With TM, we obtain for cubic ScHgZnAl [F-43m, #216] (in the unit cell of ScAgZnAl) a DOS within ~0.2 eV of E_F of 0.276 states/eV per atom and an average electron speed at the Fermi level of 4.810 10⁵ m/s.
Calculations on tetragonal ScPt8 [I4/mmm, #139] with GGA-PBEsol yield a DOS within ~0.2 eV of E_F of 0.930 states/eV per atom, a modulus of rigidity (Hill average) of 98.05 GPa, an E_Hill of 261.2 GPa, a C11 of 409.3 GPa, a C12 of 157.5 GPa and a C13 of 212.3 GPa.
Calculations on tetragonal Ti3Sn [P4/mmm, #123] with HSE yield a DOS within ~0.2 eV of E_F of 0.838 states/eV per atom and an average electron speed at the Fermi level of 2.222 10⁵ m/s.
With OFR2, we obtain for cubic NiAl [P213, #198] a DOS within ~0.2 eV of E_F of 0.350 states/eV per atom.
Calculations on tetragonal CaNiSiGe2 [I4mm, #107] with MS2 yield a DOS within ~0.2 eV of E_F of 0.318 states/eV per atom.
Calculations on α-Sr2VO4 [I4/mmm, #139] ((001) biaxial strain, ε = +2%) with rMS-RPBEl yield a DOS within ~0.2 eV of E_F of 0.440 states/eV per atom, a spin polarization near E_F of 99.74 %, a maximum spin magnetic moment on a single atom of 1.012 μB, a strain energy of 6.331 meV/atom and an avg. in-plane stress (+ = tension) of 3.082 GPa.
With r²SCAN, we obtain for cubic Nb6InBi [Pm-3, #200] a DOS within ~0.2 eV of E_F of 1.293 states/eV per atom.
Calculations on PtFe2Ni [R-3m] with r²SCAN yield a DOS within ~0.2 eV of E_F of 0.947 states/eV per atom, an average electron speed at the Fermi level of 3.422 10⁵ m/s, a spin polarization near E_F of -68.58 % and a maximum spin magnetic moment on a single atom of 3.101 μB.
Calculations on BaRh2As2 [I4/mmm] (on the lattice of BaRh2P2) with LDA (VWN) yield a DOS within ~0.2 eV of E_F of 0.555 states/eV per atom.
Calculations on ZrNi2P2 [P-3m1] with LDA yield a DOS within ~0.2 eV of E_F of 0.739 states/eV per atom.
Calculations on tetragonal Ba3MgAg2 [P4/mmm, #123] with r²SCAN+SOC yield a DOS within ~0.2 eV of E_F of 0.972 states/eV per atom.
Calculations on NbVW [I4mm] (on the lattice of VCrW) with WC yield a DOS within ~0.2 eV of E_F of 0.782 states/eV per atom and an average electron speed at the Fermi level of 5.777 10⁵ m/s.
With PBEsol+SOC, we obtain for trigonal SrYAu2Ga2 [P-3m1, #164] a DOS within ~0.2 eV of E_F of 0.510 states/eV per atom.
Calculations on CrB-type TaB (ε_biax = +1.6% in the (001) plane, all other strains zero) with rSCAN yield a DOS within ~0.2 eV of E_F of 0.216 states/eV per atom and an average electron speed at the Fermi level of 6.463 10⁵ m/s.
With TPSS, we obtain for trigonal Ba2Rh [P-3m1, #164] (in the unit cell of Ba2Au) a DOS within ~0.2 eV of E_F of 0.785 states/eV per atom and an average electron speed at the Fermi level of 3.779 10⁵ m/s.
With HSE, we obtain for Zr3Au2Cd [P4/mmm] a DOS within ~0.2 eV of E_F of 0.794 states/eV per atom, a C11 of 82.49 GPa, a C12 of 144.4 GPa, a C13 of 107.8 GPa, a C33 of 162.7 GPa and a C44 of 71.77 GPa.
With OFR2, we obtain for cubic NbIr7 [Fm-3m, #225] a DOS within ~0.2 eV of E_F of 0.803 states/eV per atom.
Calculations on TaRh2 [Cmmm] with GAM yield a DOS within ~0.2 eV of E_F of 0.527 states/eV per atom.
With GGA-PBEsol, we obtain for hexagonal MoAl [P63/mmc, #194] a DOS within ~0.2 eV of E_F of 0.658 states/eV per atom and an average electron speed at the Fermi level of 5.751 10⁵ m/s.
Calculations on trigonal Ti3MoSi2 [P-3m1, #164] with LDA yield a DOS within ~0.2 eV of E_F of 0.756 states/eV per atom.
With HSE, we obtain for ε-TaN [P-62m, #189] ((0001) biaxial strain, ε = +0.8%) a DOS within ~0.2 eV of E_F of 0.068 states/eV per atom, a strain energy of 3.305 meV/atom and an avg. in-plane stress (+ = tension) of 5.846 GPa.
With GGA-PBEsol, we obtain for tetragonal Pd2AuZn3 [P4/mmm, #123] ((001) biaxial strain, ε = +0.5%) a DOS within ~0.2 eV of E_F of 0.287 states/eV per atom, a strain energy of 0.275 meV/atom and an avg. in-plane stress (+ = tension) of 0.264 GPa.
With HSE, we obtain for hexagonal MoN [P63/mmc, #194] ((11-20) biaxial strain, ε = -2.4%) a DOS within ~0.2 eV of E_F of 0.287 states/eV per atom, a strain energy of 31.32 meV/atom and an avg. in-plane stress (+ = tension) of -21.48 GPa.
With HSE, we obtain for monoclinic BaAs2 [P21/m, #11] a DOS within ~0.2 eV of E_F of 0.103 states/eV per atom.
With HSE, we obtain for cubic ScZn5 [F-43m, #216] (in the unit cell of ScCu5) a DOS within ~0.2 eV of E_F of 0.301 states/eV per atom.
With HISS, we obtain for BAl3N2As2 [P3m1] a DOS within ~0.2 eV of E_F of 0.070 states/eV per atom.
With vdW-DF-cx, we obtain for tetragonal VGeP [P4/nmm, #129] a DOS within ~0.2 eV of E_F of 0.310 states/eV per atom.
With GGA-PBEsol, we obtain for rhombohedral HgSbAs [R3m, #160] a DOS within ~0.2 eV of E_F of 0.294 states/eV per atom, an average electron speed at the Fermi level of 7.913 10⁵ m/s, a modulus of rigidity (Hill average) of 13.34 GPa, an E_Hill of 34.60 GPa, a C11 of 58.65 GPa and a C12 of 27.29 GPa.
With LAK, we obtain for BaIrRhO6 [P312] (-1% uniaxial strain along [0001]) a DOS within ~0.2 eV of E_F of 0.374 states/eV per atom.
Calculations on HfV2SSe5 [P3m1] with r²SCAN yield a DOS within ~0.2 eV of E_F of 0.397 states/eV per atom, a spin polarization near E_F of 79.28 % and a maximum spin magnetic moment on a single atom of 1.375 μB.
Calculations on hexagonal SrIn5 [P6/mmm, #191] ([11-20], [0001] shear strain component = +1.12%) with OFR2 yield a DOS within ~0.2 eV of E_F of 0.489 states/eV per atom, a strain energy of 0.176 meV/atom and a σ_shear of 0.214 GPa.
With PBEsol+SOC, we obtain for trigonal MgPd3Au2 [P-3m1, #164] (in the unit cell of MgPd3Cu2) a DOS within ~0.2 eV of E_F of 0.208 states/eV per atom.